Computed values

At the r2SCAN level, AcMg3K2F12 (space group R-3m, No. 166) shows a magnetisation of 0.045 T and a spin polarisation at Fermi level of -100 %. According to r2SCAN, Ti3Co5P4 (space group Pm) has a magnetisation of 0.31 T and a spin polarisation at Fermi level of 4 %. According to r2SCAN, GaAu2Ti3 (space group P4/mmm, No. 123) has a magnetisation of 0.096 T and a spin polarisation at Fermi level of 6 %. According to r2SCAN, Hf3Fe2In3 (space group P-62m) has a magnetisation of 0.19 T and a spin polarisation at Fermi level of 1 %. At the r2SCAN level, AlAu6Ti5 (space group Immm, No. 71) shows a magnetisation of 0.29 T and a spin polarisation at Fermi level of 19 %. According to r2SCAN, Sc7CCl12 (space group R3) has a magnetisation of 0.027 T and a spin polarisation at Fermi level of -96 %. At the r2SCAN+rVV10 level, NbKCs2Br6 (space group C2/m, No. 12) shows a magnetisation of 0.064 T. According to r2SCAN, In4Pd10Mn5Sb (space group R-3m, No. 166) has a magnetisation of 0.79 T and a spin polarisation at Fermi level of -16 %. According to r2SCAN, Ni3FeMo6N2 (space group P2_1, No. 4) has a magnetisation of 0.21 T and a spin polarisation at Fermi level of -8 %. According to r2SCAN, PuHgCuO5 (space group C2/c, No. 15) has a magnetisation of 0.097 T. According to r2SCAN+U, NaWF6 (space group C2/m) has a magnetisation of 0.086 T. At the r2SCAN level, Pt6MnTi (space group P4/mmm, No. 123) shows a magnetisation of 0.48 T and a spin polarisation at Fermi level of 8 %. According to r2SCAN+rVV10, Rh3Fr2S4 (space group Fmmm, No. 69) has a magnetisation of 0.15 T. At the r2SCAN+U level, CuNi2Mn3P6O24 (space group P1, No. 1) shows a magnetisation of 0.23 T. According to r2SCAN, CoNiPt2 (space group P4/mmm) has a magnetisation of 0.82 T and a spin polarisation at Fermi level of -68 %. According to r2SCAN, Cr4FeAgSe8 (space group F-43m, No. 216) has a magnetisation of 0.27 T.